First-principles data

compound, space group, system, theory, remark, result
ZrPd₂Si₃, "I4/mmm, #139", -, vdW-DF-cx, -, average DOS within approximately ±0.4 eV of the Fermi level 0.352 states/eV per atom
PdS₂Br₆, "P1̄, #2", 8 GPa, r2SCAN+rVV10, doubtful: two programs disagree under rev-vdW-DF2, unit-cell parameter b 7.176 Å